HfO2 with an O vacancy on a threefold site next to Nb and Sr (Δμ(O) = −1 eV) was studied in DFT-HSE06, where its depth of the first electron equals 2.49 eV, its optical depth of the first electron equals 3.50 eV, its correlation energy U equals 0.714 eV and its binding energy equals 2.06 eV.